DFT results

Formula & Method & Electron barrier from the first layer into the second layer [eV] & Hole barrier from the first layer into the second layer [eV] & Theoretical band gap E$_g$ of the first layer [eV] & Theoretical band gap E$_g$ of the second layer [eV] \\
\hline
Ge0.375Si0.625/Ge0.5Si0.5 heterojunction, (001) orientation, at the in-plane lattice constant of Ge0.5Si0.5 & HSE06 + SOC & 0.126 & -0.078 & 0.920 & 0.968 \\
Cd$_{0.1875}$Zn$_{0.8125}$Te/zinc telluride heterojunction, (001) orientation, at the in-plane lattice constant of ZnTe & HSE06 + SOC & 0.152 & 0.043 & 1.794 & 1.989 \\